When a sheet of BiSb3S3Te3 is calculated with PBEsol (remark: doubtful), the E$_{vac}$ − E$_{CBM}$ is 4.64 eV.